Simulation summary

Calculations on gaseous VH4 (name: vanadium tetrahydride) with binary-encounter-Bethe (BEB) theory on Hartree-Fock orbitals with an ωB97M-V threshold (remark: not checked against measurements; Hartree-Fock's electronic state may differ from DFT's) yield an electron-impact TICS at 10 eV of 0.0372 Å², an electron-impact TICS at 12 eV of 0.181 Å², an electron-impact TICS at 15 eV of 0.920 Å², an electron-impact TICS at 20 eV of 2.40 Å², an electron-impact TICS at 30 eV of 4.16 Å² and an electron-impact TICS at 50 eV of 5.30 Å².

With r²SCAN ΔSCF on r²SCAN+rVV10 geometries, we obtain for an N atom (in a molecule with no bond to the surface; bonded to 2 C; accepting an H bond from O) of intact adsorbed pyridine on trimethylsilylated α-cristobalite SiO2(101) (2.4 OSiMe3/nm², 2.4 OH/nm²) (at a coverage of 0.61/nm²) (remark: not checked against measurements; one of several forms of this termination) a core-level N 1s binding-energy shift (relative to N bonded to 2 C in gaseous pyridine) of -0.10 eV, an initial-state part of the N 1s shift (relative to N bonded to 2 C in gaseous pyridine) of 0.92 eV and a final-state (screening) part of the N 1s shift (relative to N bonded to 2 C in gaseous pyridine) of -1.02 eV.

Calculations on gaseous Ir(C5Me5)(C2H4)2 (name: bis(ethylene)(pentamethylcyclopentadienyl)iridium) with ωB97M-V without VV10//ωB97X-D3(BJ) (remark: not checked against measurements) yield a mean electronic polarisability at zero frequency of 29.1 Å3.

With HSE06 on r²SCAN geometries, we obtain for an In atom (bonded to 5 O; 2.82 Å from the defect) at interstitial H (charge -1; as H on metal; nearest metals Zn at 1.8 Å, In at 1.9 Å, Zn at 2.7 Å, Ga at 2.7 Å and In at 2.8 Å) in reduced-density amorphous InGaZnO4 (ρ = 5.24 g cm⁻³) (remark: such values missed their lab check, which had only other elements; a learned potential made the glass; usually not the lowest form at this charge; includes a lasting rearrangement of the glass) a C_Q(¹¹⁵In) of 307 MHz.

Calculations on the gas-phase reaction SiF3(NEt2) → SiF2(NEt2) + F with a collision-limit estimate on ωB97M(2)//PBE0-D3(BJ) (remark: not checked against measurements) yield a log10 of the upper limit to the high-pressure-limit rate constant (s⁻¹) at 200 °C of -57.0, a log10 of the upper limit to the high-pressure-limit rate constant (s⁻¹) at 300 °C of -44.0 and a log10 of the upper limit to the high-pressure-limit rate constant (s⁻¹) at 400 °C of -34.8.

Calculations on the step along [0001] on the (10-10) surface of Ru [P63/mmc, No. 194] (one-layer step derived from non-reconstructed vicinal (6-1-50), 14.8 Å terraces capped by a narrowly spaced plane pair, energetically preferred edge termination at the PBEsol level, its lowest-coordination site being Ru with 7 nearest neighbors, mean value for Ru atoms having 7 neighbors inside a 3.15 Å radius) with PBEsol yield an atomic shift from the bulk-truncated position perpendicular to the vicinal plane (positive toward the vacuum) of -0.14 angstrom, a mean bond-length relaxation (d − d_bulk)/d_bulk of -1.9 % and an εd − EF (occupied states only) of -2.51 eV.

Calculations on the gas-phase reaction Zr(MeCp)(OiPr)3 → Zr(MeCp)H(OiPr)2 + Me2CO with ωB97M-V (remark: not checked against measurements; the saddle lies below the separated products) yield a single-step barrier height in enthalpy at 298 K of 183.1 kJ/mol, a ΔG‡ (298 K, 1 bar), one step of 192 kJ/mol, a ΔG‡ (500 K, 1 bar), one step of 196 kJ/mol, a ΔG‡ (700 K, 1 bar), one step of 200 kJ/mol and a Δ‡S (one step, 298 K, 1 bar) of -30 J/(mol K).

Calculations on N_O in amorphous In-Ga-Zn-O (In:Ga:Zn = 1:2:1) (at an O site originally bonded to Ga at 1.84 Å, Zn at 1.88 Å, Ga at 1.88 Å) with HSE06 (remark: a learned potential made the glass; not checked against measurements, and a related check on crystals missed; a single hole may be bound too weakly; one site in one model; may include the glass's own relaxation) yield an effective Hubbard correlation energy U of the defect of -0.62 eV.

Calculations on wurtzite GaN with Mg on 4.17% of the cation sites and O on 4.17% of the anion sites (stress-free, one quasi-random Ga46Mg2N46O2 cell, single domain) with r²SCAN+rVV10 yield a clamped-ion piezoelectric constant e33 of -0.83 C m⁻², an internal-strain term of e33 of 1.67 C m⁻² and a clamped-ion elastic stiffness constant c33 of 451 GPa.

Calculations on the gas-phase oxidative addition of SiH2Cl2 to Ru(CO)4 to form Ru(SiH2Cl)Cl(CO)4 with PW6B95-D3(BJ)//ωB97X-D3(BJ) (remark: the same calculation in ωB97M-V missed its lab check on activation energies) yield an activation enthalpy ΔH‡ at 298 K for the singlet pathway from isolated reactants of 2.1 kJ/mol.

Calculations on the C_i defect in AlAs with r²SCAN with HSE06 band edges (remark: a lower state may be missing; such peaks were too low in GaN) yield a luminescence band maximum for radiative capture of an electron by the defect with charge +1 of 1.25 eV.

With PBEsol, we obtain for migration of the Si_Ga–V_Ga pair in GaP (path: the lowest for long-range travel, charge -2) (remark: not checked against measurements) a ΔP_min, lowest principal value of the transition-state elastic dipole tensor less the orientational average of the ground-state one (P > 0 for expansion) of -4.7 eV, a ΔP2 (ΔP1 ≤ ΔP2 ≤ ΔP3), principal values of the saddle-point elastic dipole minus the orientation-averaged ground-state dipole, positive = expansive of -3.0 eV and a highest principal value of the activation elastic dipole tensor (saddle point minus orientation-averaged ground state, positive for expansion) of 4.6 eV.

With optB88-vdW//rev-vdW-DF2, we obtain for the reaction Ni(acac)2* → Ni(acac)* + acac* on Al/Ni-terminated NiAl(110) precovered with 12.2 Al per nm² (1.64 nm² cell, acac: acetylacetonate) (remark: the same calculation in rev-vdW-DF2 missed its lab check on clean surfaces' barriers; the barrier may be far too high, as the path may not begin at the reactant's lowest pose; the saddle has no imaginary mode on a rigid slab; the saddle is mainly another motion than the bond's breaking; it binds differently on the clean surface; the clean surface's value is doubtful) an ETS(covered) − ETS(clean), both relative to the gas phase of -1.30 eV.

With detailed balance with unit sticking on rev-vdW-DF2, we obtain for CH2CO adsorbed on Ir(211) (remark: this method missed its lab check on binding energies) a log10 of the rate constant for desorption in s⁻¹ at 200 °C of -6.1, a log10 of the rate constant for desorption in s⁻¹ at 300 °C of -2.1 and a log10 of the rate constant for desorption in s⁻¹ at 400 °C of 0.6.

Calculations on the gas-phase reaction AlH3(NHMe2) → AlH3 + HNMe2 with a collision-limit estimate on ωB97M-V//PBE0-D3(BJ) (remark: not checked against measurements) yield a log10 of the upper limit to the high-pressure-limit rate constant (s⁻¹) at 200 °C of 2.7, a log10 of the upper limit to the high-pressure-limit rate constant (s⁻¹) at 300 °C of 5.3 and a log10 of the upper limit to the high-pressure-limit rate constant (s⁻¹) at 400 °C of 7.0.

Calculations on the F-transfer step from adsorbed Al(CH3)3F to the Mo(321) surface, Al(CH3)3F* → Al(CH3)3* + F* with optB88-vdW//rev-vdW-DF2 (remark: the same calculation in rev-vdW-DF2 missed its lab check; a bond is so stretched that an adsorbate may be little more than its pieces; only an estimate, as no saddle converged) yield an activation energy (Ea) relative to the adsorbed reactant state of 0.36 eV.

With r2SCAN, we obtain for an O atom (bonded to 2 Ga and 1 Zn; 3.67 Å from the defect) at an O vacancy holding one H (charge -1; as H on metal; the missing O was bonded to 1 In, 1 Ga and 2 Zn; nearest metals Zn at 1.4 Å, Ga at 1.6 Å, Zn at 2.3 Å, In at 2.4 Å and Ga at 3.4 Å) in amorphous mixed oxide of indium, gallium and zinc in the atomic proportions 1:3:2 (remark: such values missed their lab check; a learned potential made the glass; it may ionize in a larger cell; metals trap two of the electrons, and in HSE06 such forms are almost never as stable as charge +1) a ¹⁷O quadrupolar coupling constant C_Q of 4.33 MHz and an EFG asymmetry parameter η of 0.29.

With HSE06, we obtain for the Co_i defect in monoclinic HfO2 [P21/c, No. 14] (charge 0, spin 1/2, about C1 symmetry, nucleus: Hf with 7 O at 2.06 to 2.28 Å and 1 Co at 2.71 Å, 2.71 Å from the atom with the most spin) an atomic spin population (Voronoi partitioning) of -0.092 electrons, a site-projected net spin of s character (PAW sphere) of -0.001 electrons, a spin-up minus spin-down p occupation in the atom's PAW sphere of -0.002 electrons and an atomic d spin population ρd (PAW sphere) of -0.077 electrons.

With B2GP-PLYP-D3(BJ)//ωB97X-D3(BJ), we obtain for the gas-phase ion-pair formation e⁻ + InH3(OMe2) → InH2(OMe2)⁺ + H⁻ + e⁻ (remark: not checked against measurements) a minimum energy thermochemically required for the reaction at 0 K of 8.03 eV.

Calculations on the Sn_Si–Zn_Si center in Si (charge -2, atom: Si with 1 Zn at 2.31 Å and 3 Si at 2.33 to 2.34 Å, 2.3 Å from the defect) with r²SCAN ΔSCF (remark: such values missed their lab check; one k-point can split like atoms by about 0.3 eV; the frozen core may make Si's shifts 10 to 20% too large) yield a Si 2p BE shift vs. pristine crystal of -1.28 eV, an initial-state term of ΔEB(Si 2p) (defective minus perfect crystal) of -1.26 eV and a ΔEB(Si 2p) due to final-state effects (vs. the pristine host) of -0.02 eV.

With transition-state theory on r²SCAN-D4//PBE0-D3(BJ), we obtain for the gas-phase reaction SrEt2 → SrHEt + C2H4 (remark: not checked against measurements; the saddle lies below the separated products) a log10 of the high-pressure-limit rate constant in s⁻¹ at 200 °C of 4.7, a log10 of the high-pressure-limit rate constant in s⁻¹ at 300 °C of 6.2 and a log10 of the high-pressure-limit rate constant in s⁻¹ at 400 °C of 7.3.

Calculations on anatase TiO2:Dy (2 Dy replacing Ti, 1 O vacancy, 8-formula-unit cell) (lowest-energy config. found, stress σ = 0, s.g. P1, ideal anatase axes a ≤ b) with PBEsol on r²SCAN+rVV10 geometries (remark: this method missed its lab check; the anatase cell is probably only metastable; the anatase cell is partly reconstructed) yield a high-frequency dielectric constant along a of 5.29, a high-frequency dielectric constant along b of 5.11 and an optical-frequency dielectric constant for E ∥ c of 5.32.

With transition-state theory on ωB97M(2)//PBE0-D3(BJ), we obtain for the gas-phase reaction MoOF4 + H2 → Mo(O)HF3 + HF (remark: not checked against measurements) a log10(k′/s⁻¹), with k′ the pseudo-first-order rate constant at 100 Pa co-reactant and 200 °C of -14.1, a log10(k′/s⁻¹), with k′ the pseudo-first-order rate constant at 100 Pa co-reactant and 300 °C of -10.9 and a log10(k′/s⁻¹), with k′ the pseudo-first-order rate constant at 100 Pa co-reactant and 400 °C of -8.6.

Calculations on Pd2 cluster adsorbed on monolayer MoS2 (lowest-energy geometry found, no chemical reaction with the support) with rev-vdW-DF2 (remark: the same calculation in r2SCAN+rVV10 missed its lab check) yield an island binding energy per atom with respect to well-separated adatoms (> 0 if bound) of 0.06 eV, an E_detach (one atom to an isolated adatom) of 0.13 eV, an E_f/atom, referenced to the bulk metal of 1.62 eV and an energy released per atom on forming the adsorbed cluster from free gas-phase atoms (positive if exothermic) of 2.40 eV.